Calculated properties

Nb adatom on a free-standing InSe monolayer containing a single top-layer Se vacancy (at the transition state for passing through) was studied in r2SCAN+rVV10 (remark: the highest hop lies on one face, not in the crossing), where its deformation energy of the sheet equals 4.46 eV.